{"compound": "La2ScZrSb4", "space_group": "No. 10", "method": "r2SCAN+rVV10", "average interband ε₂ between 800 and 2500 nm": 8.6}
{"compound": "CaHfNi2Al4", "space_group": "Amm2", "method": "r2SCAN", "average interband ε₂ between 800 and 2500 nm": 32}
{"compound": "Hf5Ru4Ir", "space_group": "No. 123", "method": "r2SCAN", "average interband ε₂ between 800 and 2500 nm": 30}
{"compound": "Pd2Pt2Cu5", "space_group": "No. 2", "method": "r2SCAN", "average interband ε₂ between 800 and 2500 nm": 44}